Simulation summary

PBEsol ΔSCF on r2SCAN geometries run on alpha-gallium nitride, Al–O defect pair (Al_Ga–O_N), charge +1, atom: N with 1 Al at 1.87 Å and 3 Ga at 1.96 to 1.97 Å, 1.9 Å from the defect (remark: such values missed their lab check) finished: core-level N 1s binding-energy shift (relative to the perfect crystal) = 0.31 eV
PBEsol ΔSCF on r2SCAN+rVV10 geometries run on clean (0001) surface of cobalt, N atom (in C6H18N3Si; bonded to 2 C and Si) of reacted SiH(NMe2)3 (split into C6H18N3Si (on Co) and H (on Co)), adsorbed at an areal density of 1.19/nm² (remark: not checked against measurements; other products may be lower; the hole is probably overscreened in this small cell) finished: core-level N 1s binding-energy shift (relative to N bonded to 2 C and Si in gaseous SiH(NMe2)3, after adding the adsorbate-free surface's work function) = -0.26 eV
PBEsol ΔSCF on HSE06 geometries run on SiO2 on the Si3N4 substrate in model 2, N atom (bonded to 3 Si at 1.68 to 1.82 Å; 2.8 Å from the defect's centre; 6.6 Å into the amorphous Si3N4 from the interface) at an N dangling bond (backed by two Si) (charge -1; 5.1 Å into the amorphous Si3N4 from the interface) in a stack (remark: atoms' shifts narrowly missed their lab check; one small model of the interface) finished: core-level N 1s binding-energy shift (relative to the mean line inside the amorphous Si3N4 without the defect) = -0.78 eV, initial-state part of the N 1s shift (relative to the mean line inside the amorphous Si3N4 without the defect) = -0.76 eV, final-state (screening) part of the N 1s shift (relative to the mean line inside the amorphous Si3N4 without the defect) = -0.02 eV
PBEsol ΔSCF on r2SCAN+rVV10 geometries run on Si(100)-2×1 surface saturated with H–Si–Si–OH dimers, all oriented the same way within a row, N atom (in C11H24N3Zr; bonded to H, 2 C and Zr) of reacted ZrCp(NMe2)3 (turned into C11H24N3Zr (with H from the slab, on O)), adsorbed at an areal density of 0.85/nm² (remark: not checked against measurements; other products may be lower) finished: core-level N 1s binding-energy shift (relative to N bonded to 2 C and Zr in gaseous ZrCp(NMe2)3) = 1.93 eV
r2SCAN ΔSCF on r2SCAN+rVV10 geometries run on pristine α-Al2O3(0001), N atom (bonded to 2 C and Si, and to Al of the surface) of intact adsorbed SiH3(NiPr2), adsorbed at an areal density of 0.73/nm² (remark: not checked against measurements; at best metastable, as a reacted form is lower) finished: core-level N 1s binding-energy shift (relative to N bonded to 2 C and Si in gaseous SiH3(NiPr2)) = 0.96 eV, initial-state part of the N 1s shift (relative to N bonded to 2 C and Si in gaseous SiH3(NiPr2)) = 2.05 eV, final-state (screening) part of the N 1s shift (relative to N bonded to 2 C and Si in gaseous SiH3(NiPr2)) = -1.09 eV
RPBE ΔSCF on r2SCAN+rVV10 geometries run on uncovered (111) face of CoSi2 with a terminal silicon–cobalt–silicon trilayer, N atom (bonded to 2 C and Si, and to Si of the surface; one of 2 alike) of intact adsorbed SiH(NMe2)3, adsorbed at an areal density of 0.91/nm² (remark: not checked against measurements; at best metastable, as a reacted form is lower; the hole is probably overscreened in this small cell) finished: core-level N 1s binding-energy shift (relative to N bonded to 2 C and Si in gaseous SiH(NMe2)3, after adding the adsorbate-free surface's work function) = 1.51 eV
PBEsol ΔSCF on r2SCAN+rVV10 geometries run on clean (111) surface of iridium, N atom (in H3N2; bonded to 2 H and N, and to Ir of the surface) of the adsorbed product of the step N2H4 → NHNH2* + H* (N2H4 dissociates at a bond to H), adsorbed at an areal density of 0.98/nm² (remark: not checked against measurements; the product may have lower forms) finished: core-level N 1s binding-energy shift (relative to N bonded to 2 H and N in gaseous N2H4, after adding the adsorbate-free surface's work function) = 0.46 eV
RPBE ΔSCF on r2SCAN+rVV10 geometries run on clean (111) surface of copper, N atom (bonded to 2 H, and to 2 Cu of the surface) of intact adsorbed NH2, adsorbed at an areal density of 1.14/nm² (remark: not checked against measurements) finished: core-level N 1s binding-energy shift (relative to N bonded to 3 H in gaseous NH3, after adding the adsorbate-free surface's work function) = -3.33 eV